KZn₂(BO₃)Br₂ (R32, rhombohedral) by r2SCAN meta-GGA => elastic constant C11 89.7 GPa, elastic constant C12 36.1 GPa, elastic constant C13 20.2 GPa, elastic constant C33 31.6 GPa, elastic constant C44 6.3 GPa, elastic constant C14 3.1 GPa
Sc₃AlO₆ (R-3, rhombohedral) by r2SCAN meta-GGA => elastic constant C15 18.2 GPa
C6H16F2N4O2 (P1) by r2SCAN+rVV10 => elastic constant C11 36.6 GPa, elastic constant C12 16.9 GPa, elastic constant C13 11.6 GPa, elastic constant C22 27.4 GPa, elastic constant C23 17.8 GPa, elastic constant C33 64.0 GPa
CaMg4Ge2 (P42/mnm) by r2SCAN meta-GGA => elastic constant C11 94.6 GPa, elastic constant C12 24.6 GPa, elastic constant C13 26.7 GPa, elastic constant C33 110 GPa, elastic constant C44 34.5 GPa, elastic constant C66 26.0 GPa
V12Rh3Pt (Pmmm) by r2SCAN meta-GGA => elastic constant C11 439 GPa, elastic constant C12 133 GPa, elastic constant C13 132 GPa, elastic constant C22 439 GPa, elastic constant C23 132 GPa, elastic constant C33 439 GPa
Na₂ZnGeS₄ (I-4, tetragonal) by r2SCAN meta-GGA => elastic constant C16 -1.8 GPa
CaSnO₃ (Cmcm, orthorhombic) by r2SCAN meta-GGA => elastic constant C44 70.6 GPa, elastic constant C55 52.6 GPa, elastic constant C66 67.1 GPa
VNi₂B₄ (Immm, orthorhombic) by r2SCAN meta-GGA => elastic constant C44 143 GPa, elastic constant C55 139 GPa, elastic constant C66 150 GPa
CuS3O9 (Cc) by r2SCAN meta-GGA => elastic constant C46 -0.1 GPa
Ca8Pt2Sb (C2/m) by r2SCAN meta-GGA => elastic constant C11 61.5 GPa, elastic constant C12 24.1 GPa, elastic constant C13 22.0 GPa, elastic constant C22 70.6 GPa, elastic constant C23 19.4 GPa, elastic constant C33 49.9 GPa
La₂YZrAs₄ (P2/m, monoclinic) by r2SCAN+rVV10 => elastic constant C11 155 GPa, elastic constant C12 43.6 GPa, elastic constant C13 62.0 GPa, elastic constant C22 153 GPa, elastic constant C23 62.1 GPa, elastic constant C33 145 GPa
VPt₅ (Cmmm, orthorhombic) by r2SCAN meta-GGA => elastic constant C44 98.2 GPa, elastic constant C55 134 GPa, elastic constant C66 117 GPa
Li₁₃P₄N₁₀Br₃ (Fm-3m, cubic) by r2SCAN meta-GGA => elastic constant C11 172 GPa, elastic constant C12 17.5 GPa, elastic constant C44 26.0 GPa
InGa₄S₇ (Pmn2₁, orthorhombic) by r2SCAN+rVV10 => elastic constant C11 55.0 GPa, elastic constant C12 19.0 GPa, elastic constant C13 8.4 GPa, elastic constant C22 56.4 GPa, elastic constant C23 5.1 GPa, elastic constant C33 72.5 GPa
C10H8N4O2 (P-1) by r2SCAN+rVV10 => elastic constant C11 18.1 GPa, elastic constant C12 9.5 GPa, elastic constant C13 8.1 GPa, elastic constant C22 44.1 GPa, elastic constant C23 6.5 GPa, elastic constant C33 18.4 GPa
Mo₂PdPt₃ (Pmm2, orthorhombic) by r2SCAN meta-GGA => elastic constant C11 482 GPa, elastic constant C12 226 GPa, elastic constant C13 128 GPa, elastic constant C22 420 GPa, elastic constant C23 215 GPa, elastic constant C33 497 GPa